First-principles data

| compound | space group | system | method | remark | surface energy [J/m²] |
|---|---|---|---|---|---|
| Ti2Mo3Si3 | Ibam | (010) surface plane, 9.7 Å thin film | MACE-MPA-0 (machine-learned potential) | - | 2.59 |
| LiFeSn2O6 | C2/c | (001) surface plane, 11.0 Å thin film | HSE06 | not the ground state | 1.10 |
| MoCo8 | I4/mmm | (101) surface, 12.7 Å film | MACE-MPA-0 (machine-learned potential) | - | 2.69 |
| LaIrAs2 | R-3m | (11-20) surface plane, 4.1 Å thin film | r2SCAN | - | 1.05 |
| Ca5As4P4 | C2/m | (010) surface plane, 6.0 Å thin film | LDA | doubtful: it includes the strain energy of another functional's geometry | 0.74 |
| MgZn2P2 | P-3m1 | (11-20) surface plane, 3.9 Å thin film | HSE06 | - | 0.70 |
| YPd7Si2 | I4/mmm | (100) surface plane, 8.0 Å thin film | HSE12 | doubtful: it includes the strain energy of another functional's geometry | 1.47 |
| RhAu3Cu4 | C2/m | (100) surface plane, 4.0 Å thin film | PBEsol | - | 1.68 |